Simulation summary

PBEsol predicts that Co8RhTi3 (P2/m, no. 10) has an incompressibility of 237 GPa.
rVV10 predicts that a free-standing 2D crystal of Ga3TeSeS (Cm, no. 8) (number of layers: 2) (remark: doubtful) has an E_vac − E_CBM of 4.24 eV.
MACE-MPA-0 (machine-learned potential) predicts that Zr5Se4 (I4/m) has a formation enthalpy of -1.17 eV atom⁻¹.
r2SCAN+rVV10 predicts that the V_S× defect (site 2 of 3) in InNa5S4 (P21/m, no. 11) (40 atoms per supercell) has a calculated largest energy gap near the Fermi level of 1.997 eV and a calculated gap between the highest occupied and lowest unoccupied levels of 1.997 eV.
HSE06 predicts that a neutral In vacancy in ScIr2In (Fm-3m) (32-atom cell) (remark: doubtful: the average over energy may be far from the value at the Fermi level itself, and can even change the other way) has a DOS near EF (about ±0.4 eV) of 0.219 states/eV per atom.
r2SCAN+D3(BJ) gives VZrHfS6 (R3, no. 146) an average volume per atom of 20.9 Å^3/atom.
r2SCAN gives the (110) surface of RhNi4 (I4/m) (11.9 Å film) a DOS near EF (about ±0.2 eV) of 1.120 states/eV per atom, a spin polarisation of the electronic states near the Fermi level of -74.02 % and a maximum spin magnetic moment on a single atom of 1.036 μ_B.
PBEsol predicts that Pb4Si4Ge5C3 (Imm2, no. 44) has a formation enthalpy of 0.51 eV atom⁻¹.
PBEsol gives the Sn_Cr defect in AlB2-type CrB2 (P6/mmm, no. 191) (substitution level 1/8) a DOS near EF (about ±0.4 eV) of 0.592 states/eV per atom, a spin polarisation of the electronic states near the Fermi level of 35.87 %, a net spin magnetic moment per cell of 9.758 μ_B and a maximum spin magnetic moment on a single atom of 1.475 μ_B.
rVV10 predicts that Bi substituting for Sn in HfSnPt2S8 (Cm) (1 in 4) has a net spin magnetic moment per cell of 1 μ_B and a maximum spin magnetic moment on a single atom of 0.127 μ_B.
PBEsol gives a neutral Ir vacancy in Sc5IrPt4 (P4/mmm) (40-atom cell) a DOS near EF (about ±0.4 eV) of 0.646 states/eV per atom.
HSE06 predicts that the Sc_Zn× defect (site 1 of 3) in Zn3IrSc4 (P4/mmm, no. 123) (32 atoms per supercell) has a DOS near EF (about ±0.4 eV) of 0.526 states/eV per atom.
r2SCAN gives the (010) facet of Ti2ScN2 (Immm, no. 71) (10.3 Å thick) an average nearest-neighbor distance of 2.072 Å, an extent of the slab's atomic coordinates along the surface normal of 8.406 Å and a shortest nearest-neighbor distance of 1.988 Å.
PBEsol gives the Sn_Al defect (site 2 of 3) in Al8AgY2 (Cmmm, no. 65) (substitution level 1/24) a DOS near EF (about ±0.4 eV) of 0.382 states/eV per atom.
HSE06 predicts that the V_Y× defect (next to 1 P, 2 Pt and 3 Se) in Pt3Y8PSe4 (R-3m, no. 166) (32 atoms per supercell) has a DOS near EF (about ±0.4 eV) of 0.470 states/eV per atom.
r2SCAN gives a neutral Cu-on-Ni antisite (site 1 of 3) in CoNi3Cu2Al6 (Amm2) (24-atom cell) a DOS near EF (about ±0.4 eV) of 0.315 states/eV per atom and a spin polarisation of the electronic states near the Fermi level of -6.80 %.